Computed values

| Crystal | Case | Method | Remark | C_Q (e²qQ/h) of ¹¹⁵In [MHz] |
|---|---|---|---|---|
| low-density amorphous InGaZnO₄ (5.24 g/cm³) | In atom (bonded to 5 O at 2.09 to 2.31 Å), quenched structure 5, no defects | HSE06 on r2SCAN geometries | such values missed their lab check, which had only other elements; a learned potential made the glass | -198 |